Calculated properties

TiFeAs (No. 189) by r2SCAN => mean Bader basin volume (Ti) 10.1 Å³, mean Bader basin volume (Fe) 12.7 Å³, mean Bader basin volume (As) 18.9 Å³
Sc3Ni2Ru (No. 123) by r2SCAN => mean Bader basin volume (Sc) 10.5 Å³, mean Bader basin volume (Ni) 20.2 Å³, mean Bader basin volume (Ru) 23.0 Å³
FePt4 (No. 87) by r2SCAN => mean Bader basin volume (Fe) 9.7 Å³, mean Bader basin volume (Pt) 16.1 Å³
Fe5Sn (No. 164) by r2SCAN => mean Bader basin volume (Fe) 12.2 Å³, mean Bader basin volume (Sn) 17.6 Å³
ordered Cs0.4Rb0.6Cl (No. 12) by r2SCAN+rVV10 => mean Bader basin volume (Cs) 39.8 Å³, mean Bader basin volume (Rb) 28.6 Å³, mean Bader basin volume (Cl) 39.2 Å³
CuGaCrO4 (No. 20) by r2SCAN+U => mean Bader basin volume (Cu) 8.5 Å³, mean Bader basin volume (Ga) 8.8 Å³, mean Bader basin volume (Cr) 7.5 Å³, mean Bader basin volume (O) 11.7 Å³
CrTiVS4 (No. 8) by r2SCAN => mean Bader basin volume (Cr) 9.6 Å³, mean Bader basin volume (Ti) 9.4 Å³, mean Bader basin volume (V) 10.4 Å³, mean Bader basin volume (S) 22.5 Å³
Sc3Ag2 (No. 123) by r2SCAN => mean Bader basin volume (Sc) 15.5 Å³, mean Bader basin volume (Ag) 28.4 Å³